Calculated properties

Sr2Ca2Sb2Se [I4/mmm], fixed Ba2Ca2Sb2Se cell by HSE06 hybrid DFT → average nearest-neighbor distance 3.057 Å, mean first-shell distance at the Sr site 3.204 Å
LaYO3 [R-3], -0.75% biaxial strain in the (11-20) plane by r2SCAN meta-GGA → average volume per atom 15.9 Å³/atom
CaGaSn4 [Immm] by DFT (PBEsol) → formation enthalpy -0.27 eV atom⁻¹
Mg2Ge5ZnO8 [P4mm] by B3LYP → energy at which optical absorption first reaches 10 per micrometre 4.311 eV, reflectance at 589 nm 14.88 %, n(589 nm) 2.256, k (589 nm) 0.000, n(193 nm) 2.547, k (193 nm) 1.328